Q: What does HSE06 give for O interstitial near the amorphous SiO2/amorphous InGaZnO4 interface (0.4 Å into the amorphous InGaZnO4 from interface 2, bonded to 1 O + 1 Si at charge +1, bonded to 1 Si + 1 Zn at charge -2) (remark: one site in one model; the glass itself may hold the carrier; the defect moves or rebonds away from this site; this method missed its lab check; includes rebonding)?
A: The vertical level above valence band of amorphous InGaZnO4 (charge +1 to 0) is 3.07 eV, the relaxation energy after the vertical transition (charge +1 to 0) is 2.33 eV and the mass-weighted displacement ΔQ between the charge states (+1/0) is 15.5 amu^½ Å.